Simulation summary

r2SCAN+rVV10 predicts that a Si dangling-bond site (neighbours: two C, one O) near the SiO2-on-3C-SiC(001) interface (0.8 Å into the 3C-SiC from interface 1, total charge 0, reaction: Si• + H2 → Si-H + H) (remark: one path at one site in one model; the same calculation in HSE06 missed its lab check) has an energy at the top of the minimum-energy path relative to the unreacted neutral dangling bond and isolated H2 of 1.40 eV and a reaction energy ΔEr with non-interacting reactants and non-interacting products of 1.19 eV.